DFT results

At the r²SCAN level, a Zn atom (with a share of the trapped electrons; neighbours O at 1.97 and 2.07 Å; H at 1.93 Å; nearest metal In at 2.64 Å; 1.93 Å from the defect) at an O vacancy holding one H (charge -1; as H on metal; the missing O was bonded to 1 Ga and 2 Zn; nearest metals Ga at 1.8 Å, Zn at 2.1 Å, Zn at 2.6 Å, In at 2.9 Å and Ga at 3.1 Å) in low-density non-crystalline InGaZnO$_4$ (mass density 5.53 g/cm³) (remark: a learned potential made the glass; the structure isn't a minimum in HSE06; it may ionize in a larger cell; metals trap two of the electrons, and in HSE06 such forms are almost never as stable as charge +1; includes a lasting rearrangement of the glass) shows a gain of s electrons in the atom's sphere (relative to the same atom without the defect) of 0.08.